With RPBE ΔSCF on r²SCAN+rVV10 geometries, we obtain for an N atom (bonded to 2 C and Si, and to Mo of the surface; one of 2 alike) of intact adsorbed SiH2(NEt2)2 on bare Mo(110) (coverage 0.65 per nm²) (remark: its lab check passed, but had no case like this; at best metastable, as a reacted form is lower) a BE(N 1s) relative to the Fermi edge with single-line experimental calibration of 398.80 eV.

Calculations on an N atom (in C4H10N; bonded to 2 C, and to Hf of the surface) of the adsorbed product of the step SiH2(NEt2)2 → SiH2(NEt2)* + NEt2* on bare ($\bar{1}$11) surface of monoclinic HfO$_2$ (at a coverage of 0.76/nm²) with PBEsol ΔSCF on r²SCAN+rVV10 geometries (remark: its lab check passed, but had no case like this; the product may have lower forms) yield a N 1s binding energy (referenced to the vacuum level of the adsorbate-free surface, calibrated to one measured line) of 402.13 eV.

With r²SCAN ΔSCF on r²SCAN+rVV10 geometries, we obtain for a surface N atom (bonded to 3 Si; 2.1 Å below the adsorbate-free surface's top heavy atom) beside reacted AlMe3 (split into CH3Al (on N) and 2 × CH3 (on Si)) on bare β-Si3N4(10-10) (coverage 0.76 per nm²) (remark: its lab check passed, but had no case like this; other products may be lower) a N 1s binding energy (referenced to the vacuum level of the adsorbate-free surface, calibrated to one measured line) of 402.76 eV, a N 1s CLS relative to the substrate component of -0.76 eV, a N 1s CLS in the initial-state approximation, relative to the substrate peak of -0.72 eV and a final-state (screening) contribution to the N 1s binding energy shift from the substrate line of -0.04 eV.

Calculations on an N atom (in C4H12HfN2; bonded to 2 C and Hf, and to Zn of the surface) of the adsorbed product of the step Hf(NMe2)3* → Hf(NMe2)2* + NMe2* (earlier: Hf(NMe2)4 dissociates at its bond to NMe2) on InGaZnO$_4$ (amorphous, bare surface) (at a coverage of 0.86/nm²) with r²SCAN ΔSCF on r²SCAN+rVV10 geometries (remark: its lab check passed, but had no case like this; one small patch, and a learned potential made the glass; the product may have lower forms) yield a N 1s binding energy (referenced to the vacuum level of the adsorbate-free surface, calibrated to one measured line) of 404.03 eV.

Calculations on an added N atom (bonded to 1 O at 1.48 Å, 1 Ga at 1.85 Å, 1 Al at 1.89 Å and 1 In at 2.24 Å; 0.4 Å into the amorphous InGaZnO4 from the interface) at an O vacancy with 2 N in place of 2 O beside it (charge +2; 0.8 Å into the amorphous InGaZnO4 from the interface) in a stack of amorphous Al2O3 on amorphous InGaZnO4 with PBEsol ΔSCF on HSE06 geometries (remark: atoms' shifts narrowly missed their lab check; one small model of the interface; includes a wider rearrangement of the stack) yield a XPS binding energy of N 1s from the valence-band edge of amorphous InGaZnO$_4$, with single-line calibration to experiment of 397.22 eV.